Calculations on B3 ZnO with PBEsol yield a birefringence n∥ − n⊥ relative to the optic axis of 0.000. Experimentally, ZnO (zincite, P63mc) has a size of the birefringence of 0.016 (at 589 nm, uniaxial positive).
Calculations on wurtzite AlN (under uniaxial strain of +2.4% in the [0001] direction) with PBEsol (remark: doubtful) yield a birefringence n∥ − n⊥ relative to the optic axis of 0.065.
With PBE, we obtain for Cs₃Sb [Fm3̄m] (pressure: 2 GPa) a birefringence n∥ − n⊥ relative to the optic axis of 0.000.
Calculations on CdI2-type MgBr2 [P-3m1] (-0.5% biaxial strain in the (0001) plane) with PBE+D3(BJ) (remark: doubtful) yield a birefringence n∥ − n⊥ relative to the optic axis of -0.092.